First-principles data

| formula | case | method | remark | Pd 3d5/2 BE (vs. EF, one-point calibration to experiment) [eV] | Pd 3d5/2 CLS relative to the substrate component [eV] |
|---|---|---|---|---|---|
| bare Pd(111) | surface Pd atom (bonded to 9 Pd, and to W of the adsorbate; 0.1 Å above the adsorbate-free surface's top heavy atom; one of 3 alike) beside the adsorbed product of the step WF6 → WF5* + F*, coverage 0.95 per nm² | PBEsol ΔSCF on r²SCAN+rVV10 geometries | its lab check passed, but had no case like this; the product may have lower forms | 335.32 | 0.23 |